Calculated properties

TaRu2Al in P4/mmm, (110) surface, 6.6 Å film | GGA-PBE | vacuum work function: 4.66 eV